Crystal & Space group & Method & Adsorption energy of N by BEEF-vdW [eV] \\
\hline
trigonal Zr2Mg6C (0001) surface & P-3m1 & BEEF-vdW, on RPBE's structures & -0.71 \\